Calculated properties

PBEsol+DMFT gives a (110)-oriented surface of CoPt<sub>2</sub>Cu (space group P4/mmm, No. 123) (7.6 Å film) a largest lasting moment of a d shell in the paramagnet of 1.865 μB and a largest instantaneous moment of a d shell of 2.005 μB.

PBEsol+DMFT predicts that a (0001) slab of Rh<sub>2</sub>In<sub>3</sub> (about 11 Å thick) has a largest lasting moment of a d shell in the paramagnet of 0.076 μB, a largest instantaneous moment of a d shell of 1.135 μB and a mass enhancement of the quasiparticles of 1.074.

PBEsol+DMFT gives RuFeSi (space group Cmcm, No. 63) a largest lasting moment of a d shell in the paramagnet of 1.214 μB and a largest instantaneous moment of a d shell of 2.029 μB.

PBEsol+DMFT gives a cadmium atom occupying a manganese lattice site (CdMn) (site 2 of 2) in CaMn<sub>2</sub>SnO<sub>6</sub> (space group R3, No. 146) (1 in 8) a largest lasting moment of a d shell in the paramagnet of 4.813 μB and a largest instantaneous moment of a d shell of 4.832 μB.